When a Cl_As center in zinc-blende InAs (space group #216) (on 1 of 16 sublattice sites) is calculated with TM (remark: doubtful: it includes the strain energy of another functional's geometry), the substitution energy is 0.83 eV.
We ran PBEsol on a Ga_Zn center in AgZn4In (space group #216) (on 1 of 16 sublattice sites) (remark: doubtful) and found that its substitution energy is 0.18 eV.